Calculated properties

Compound, Symmetry, Functional, Result
tetragonal In8La, I4/mmm, r2SCAN, average volume per atom 26.7 Å^3/atom
tetragonal Au3Ge4InSr2, P-4m2, r2SCAN, calculated SOC-corrected band gap 0.00 eV
Yb2Sn, P63/mmc, r2SCAN, mean Bader atomic volume of ytterbium 20.0 Å^3; mean Bader atomic volume of tin 43.9 Å^3
cubic CoMnRuZn, F-43m, r2SCAN, Im ε_inter at ħω = 3 eV 23; Im ε_inter at ħω = 5 eV 7.7
Y2ZnBi4, P-4m2, r2SCAN+rVV10, optical reflectivity R at 450 nm 54 %; optical reflectivity R at 550 nm 49 %; optical reflectivity R at 633 nm 50 %; optical reflectivity R at 650 nm 51 %
monoclinic Cl8GaPaTl2, P2/m, r2SCAN+rVV10, shortest Pa–Cl distance 2.55 angstrom; shortest Ga–Cl distance 2.80 angstrom; shortest Tl–Cl distance 2.91 angstrom
monoclinic Br4I2K2Pa, C2/m, r2SCAN+rVV10, DOS effective mass md* of the conduction band 5.4 mₑ; Nc at 300 K 3.1e+20 cm⁻³; energy of the next same-spin conduction band above the lowest conduction band 0.00 eV; ΔE from CBM to opposite-spin CBM 0.51 eV; effective hole mass for density of states calculations 22 mₑ; valence band effective density of states Nv at 300 K 2.6e+21 cm⁻³
monoclinic C2H3CuN4S, P21/c, r2SCAN+rVV10, bulk-to-shear modulus ratio 1.91; vl 4.37 km s⁻¹; transverse sound velocity 2.43 km s⁻¹; average speed of sound 2.71 km s⁻¹; Debye temp. 367 K; minimum lattice thermal conductivity κ_min 1.1 W/(m K)
monoclinic C4H12ORe, C2/c, r2SCAN+rVV10 shifted to the HSE06 gap, absorption threshold for vertical transitions at α = 1 μm⁻¹ 3.39 eV; calculated absorption threshold measured from the band-gap energy 0.05 eV; absorption threshold for vertical transitions at α = 10 μm⁻¹ 5.77 eV; α_dir(589 nm) 0.00 per μm; ideal solar conversion efficiency of a 0.5 micron thick PV cell without phonon-assisted absorption 0.5 %
monoclinic Hf2S6Zr, C2/m, r2SCAN+rVV10, effective mass of electrons 0.52 mₑ
rhombohedral Ca2Ga3Rh, R-3m, r2SCAN, real part of the relative permittivity at 633 nm -6.9; imaginary part of the relative permittivity at 633 nm 12
ScPt3, P63/mmc, r2SCAN, N(EF) with SOC 0.73 per eV per atom; atomization energy per atom with SOC 5.91 eV/atom
hexagonal H9Ir2Li3, P63/mmc, r2SCAN, enthalpy of formation -0.35 eV/atom
monoclinic As4Co2Pd2Ti3, Pm, r2SCAN, free-carrier plasma frequency 1.47 eV; root-mean-square Fermi velocity 1.49 ×10⁵ m/s; ρ0λ product 38.4 ×10⁻¹⁶ Ω m²; minimum plasma energy ħω_p 1.21 eV; highest plasma frequency ωp in any direction 1.71 eV; ρ0λ along the best axis 32.0 ×10⁻¹⁶ Ω m²
MnNi4Zn5, P4/mmm, r2SCAN, manganese 3d occupation number per atom 5.8; mean energy of the filled manganese 3d states measured from the Fermi level -3.03 eV; nickel 3d occupation number per atom 9.1; mean energy of the filled nickel 3d states measured from the Fermi level -1.80 eV; zinc 3d occupation number per atom 10; mean energy of the filled zinc 3d states measured from the Fermi level -7.47 eV
C22H8I2O2, P21/c, r2SCAN+rVV10, zz component of the O electric-field-gradient tensor in its principal axis system -17.2 ×10²¹ V/m²; electric field gradient asymmetry η at the oxygen nucleus 0.12; O NQCC (absolute value) 10.7 MHz; maximum oxygen nuclear quadrupole resonance (NQR) frequency 3.19 MHz; zz component of the I electric-field-gradient tensor in its principal axis system 112 ×10²¹ V/m²; electric field gradient asymmetry η at the iodine nucleus 0.13
orthorhombic Ga9Pd2Sr3, Immm, r2SCAN, free-carrier plasma frequency 3.34 eV; root-mean-square Fermi velocity 4.84 ×10⁵ m/s; ρ0λ product 23.2 ×10⁻¹⁶ Ω m²; minimum plasma energy ħω_p 2.83 eV; highest plasma frequency ωp in any direction 3.85 eV; ρ0λ along the best axis 19.5 ×10⁻¹⁶ Ω m²
monoclinic In3N3Sc4V2, C2/c, r2SCAN, total magnetic moment per atom 0.00 μB/atom
triclinic F6FeSi, P-1, HSE06, highest Fe on-site moment magnitude within atom-centered spheres 3.51 μB
cubic IrPdV6, Pm-3, r2SCAN, real part of the relative permittivity at 633 nm -12; imaginary part of the relative permittivity at 633 nm 37
tetragonal Al2CrNiRh2Ti2, P-4m2, r2SCAN, shortest Ni–Al distance 2.58 angstrom; shortest Rh–Al distance 2.58 angstrom; shortest Ti–Ni distance 2.60 angstrom; shortest Ti–Rh distance 2.60 angstrom; shortest Ti–Cr distance 2.61 angstrom
orthorhombic SiTe2, Ibam, r2SCAN+rVV10, enthalpy of formation -0.05 eV/atom
tetragonal IrMo, P4/mmm, r2SCAN, enthalpy of formation -0.32 eV/atom
tetragonal GaIr2Zr, I4/mmm, r2SCAN, average volume per atom 15.8 Å^3/atom
rhombohedral K3S8SnY3, R-3m, r2SCAN+rVV10, zz component of the Sn electric-field-gradient tensor in its principal axis system -0.75 ×10²¹ V/m²; electric field gradient asymmetry η at the tin nucleus 0.00
Li2UNpN4, I-4m2, r2SCAN, spacing between the uppermost valence band and the next one of like spin 0.02 eV
tetragonal CaF8GdLi2, I-4, r2SCAN, shortest Li–F distance 1.87 angstrom; shortest Gd–F distance 2.27 angstrom; shortest Ca–F distance 2.33 angstrom
tetragonal Hf2InPd2Sb, I-42d, r2SCAN, r²SCAN energy gap without spin-orbit interaction 0.46 eV
MgMnSb, Pnma, r2SCAN, zz component of the Mg electric-field-gradient tensor in its principal axis system -1.19 ×10²¹ V/m²; electric field gradient asymmetry η at the magnesium nucleus 0.46; Mg NQCC (absolute value) 5.73 MHz; maximum magnesium nuclear quadrupole resonance (NQR) frequency 1.65 MHz; zz component of the Mn electric-field-gradient tensor in its principal axis system 1.92 ×10²¹ V/m²; electric field gradient asymmetry η at the manganese nucleus 0.46
orthorhombic Ba2KNpS5, Immm, r2SCAN+rVV10, potassium 3p occupation number per atom 6.0; centroid of the occupied K 3p PDOS (E_VBM = 0) -13.92 eV; barium 5p occupation number per atom 6.0; centroid of the occupied Ba 5p PDOS (E_VBM = 0) -12.60 eV; neptunium 6d occupation number per atom 2.7; neptunium 5f occupation number per atom 3.9
rhombohedral AgInSe2, R-3m, HSE06+SOC, DOS effective mass md* of the conduction band 0.87 mₑ; Nc at 300 K 2e+19 cm⁻³; hole effective mass 0.40 mₑ; mh* in the lightest direction 0.28 mₑ; largest principal hole effective mass 0.52 mₑ; effective hole mass for density of states calculations 3.8 mₑ
hexagonal Au2SnY, P63/mmc, r2SCAN, enthalpy of formation -0.74 eV/atom